According to DFT (r2SCAN), the H-Si pair (H_i–Si_Al) in α-aluminum oxide (charge -1, C3 symmetry, local vibrational mode: the 2nd highest of 2, a bend or wag of H across its bonds to Si and Al, 2-fold degenerate) has a H→D isotope shift of the defect's harmonic vibrational frequency of -352.3 1/cm and a harmonic H/D frequency ratio with the defect's H replaced by D of 1.364.
According to rev-vdW-DF2, adjacent Se vacancies in the same plane of free-standing monolayer 1T-HfSe2 (remark: depends on the cell's size; not checked against measurements) has a binding energy E_b (energy released on pairing) for neutral defects of -0.27 eV.
At the r2SCAN+rVV10 level, a vacuum-separated HfO2 (011) slab containing 8 cation planes and constructed from the non-centrosymmetric orthorhombic structure (space group Pca2_1) (polar axis along c, 2 H2O adsorbed on each surface per 37 Å² cell) (remark: not checked against measurements) shows a (d_7,8 − d_bulk)/d_bulk for cation planes numbered from the +P face of -8.2 %.
At the ωB97M-V/SMD//B3LYP-D4 level, the aqueous etch step in which H2O, aided by the H2PO4⁻ ion, breaks the Si-O bond of the SiO2 model cluster Si(OSiH3)F2-OSiH3 (microsolvated by 3 extra waters, 1 mol/L etchant, associative route) (remark: this method missed its lab check; the change with temperature is unreliable) shows an overall free-energy barrier ΔG‡ (80 °C, largest climb from the reactants or any earlier minimum) of 52.3 kJ/mol, a per-bond log10 TST rate (rate in s⁻¹) for 1 M etchant at T = 80 °C of 5.1, an overall free-energy barrier ΔG‡ (160 °C, largest climb from the reactants or any earlier minimum) of 69.2 kJ/mol and a per-bond log10 TST rate (rate in s⁻¹) for 1 M etchant at T = 160 °C of 4.6.
According to HSE06 on r2SCAN+rVV10 geometries, wurtzite AlN with La on 16.7% of the cation sites ((0001) film at +3% biaxial strain, one quasi-random Al40La8N48 cell, uniform polarization reversal through the layered hexagonal structure) (remark: not checked against measurements) has a transition-state energy for polarization switching, relative to the initial polar state of 294.8 meV per formula unit.
At the HSE06 ΔSCF level, a Zn atom (bonded to 3 O at 1.93 to 2.00 Å; 0.2 Å into the amorphous InGaZn4O7 from the interface) in a stack of amorphous Al2O3 on amorphous InGaZn4O7 (remark: atoms' shifts narrowly missed their lab check; one small model of the interface) shows a ΔBE(Zn 2p) vs. the amorphous InGaZn4O7 interior mean of 1.29 eV.
According to rev-vdW-DF2, the surface dissociation step Rh(CH2CHCH2)3* + * → Rh(CH2CHCH2)2(CH2CHCH)* + H* on Al/Rh-terminated RhAl(110) (remark: this method puts whole depositions too far uphill) has a reaction energy for separately adsorbed reactants and products of -1.66 eV.
At the harmonic transition-state theory on optB88-vdW//rev-vdW-DF2 level, the reaction CH3CH(CH2)NCH* → CH3CH(CH)NCH* + H* on Al/Co-terminated CoAl(110) (remark: the same calculation in rev-vdW-DF2 missed its lab check on barriers) shows a log10 of the forward rate coefficient in s⁻¹ at 200 °C of 7.5, a log10 of the forward rate coefficient in s⁻¹ at 300 °C of 8.5, a log10 of the forward rate coefficient in s⁻¹ at 400 °C of 9.2 and a log10 of the reverse rate coefficient in s⁻¹ per surface site at 300 °C, for unit coverages of the reacting species of 8.3.